Calculated properties

Task: estimate the r2SCAN meta-GGA result for AgTiO(AsO$_4$) in C2/c.
Answer: nearest-neighbour As–O distance 1.69 Å, nearest-neighbour Ti–O distance 1.87 Å and nearest-neighbour Ag–O distance 2.38 Å

Task: estimate the r2SCAN meta-GGA result for ZrIr2Zn in P4/mmm.
Answer: nearest-neighbour Ir–Zn distance 2.69 Å and nearest-neighbour Zr–Ir distance 2.78 Å